DFT results

pristine Ir(111), band of the symmetric C-H stretch of CH3 bonded to Si (3 modes per cell) at the reacting site after the step SiHMe3 → SiMe3* + H*, computational cell 1.0 nm² in area
functional: r²SCAN+rVV10
remark: the product may have lower forms
mean length of the stretching bonds: 1.097 Å
Cartesian force constant between the bond's two atoms (along the bond): 29.4 eV/Å²

a-HfO2 (6.7 OH/nm²), band of the antisymmetric Mo-O stretch of O bonded to Hf and Mo (one mode per cell) at the reacting site after the step O-H* + MoO2Cl2 → O-MoO2Cl* + HCl, computational cell 1.2 nm² in area
functional: PBEsol
remark: one small patch, and a learned potential made the glass; the product may have lower forms
mean length of the stretching bonds: 1.789 Å